Cu(111) (clean surface), Cu atom (in C10H14CuO4; bonded to 2 O and C, and to 3 Cu of the surface) of the adsorbed product of the step Cu(acac)2 → Cu(acac)* + acac*, coverage 1.14 per nm² by r²SCAN ΔSCF on r²SCAN+rVV10 geometries (remark: not checked against measurements; the product may have lower forms; less sure for a transition metal in a compound) -> core-level Cu 2p3/2 binding-energy shift (relative to Cu bonded to 2 O and 2 C in gaseous Cu(hfac)(vtms), after adding the adsorbate-free surface's work function) -2.96 eV, initial-state part of the Cu 2p3/2 shift (relative to Cu bonded to 2 O and 2 C in gaseous Cu(hfac)(vtms), after adding the adsorbate-free surface's work function) -0.43 eV, final-state (screening) part of the Cu 2p3/2 shift (relative to Cu bonded to 2 O and 2 C in gaseous Cu(hfac)(vtms), after adding the adsorbate-free surface's work function) -2.53 eV
bare Cu<sub>2</sub>O (111) substrate, surface Cu atom (bonded to O, and to O of the adsorbate; 0.5 Å below the adsorbate-free surface's top heavy atom; one of 2 alike) beside reacted 2,2,6,6-tetramethyl-3,5-heptanedione (enol) (split into C11H19O2 (on Cu) and H (on O)), coverage 0.81 per nm² by r²SCAN ΔSCF on r²SCAN+rVV10 geometries (remark: its lab check passed, but had no case like this; another termination may be more stable; the surface is metastable, as it has a lower form; includes a rearrangement of the slab; other products may be lower; less sure for a transition metal in a compound) -> E<sub>B</sub>(Cu 2p3/2) − E<sub>B</sub>(substrate Cu 2p3/2) 0.21 eV, initial-state contribution to the Cu 2p3/2 core-level shift relative to the substrate peak -0.29 eV, ΔBE_final(Cu 2p3/2) vs. substrate peak 0.50 eV